First-principles data

Task: estimate the r2SCAN+rVV10 result for a surface N atom (bonded to 3 Al, and to Si of the adsorbate; 0.1 Å above the adsorbate-free surface's top heavy atom) beside reacted SiH2Cl2 (split into ClH2Si (on Al and N) and Cl (on Al)) on pristine AlN (10-10) facet (coverage 1.08 per nm²) (remark: other products may be lower).
Answer: smallest bonded N–Al distance 1.95 Å, longest N–Al bond 1.96 Å and bond length between surface N and adsorbate Si 1.73 Å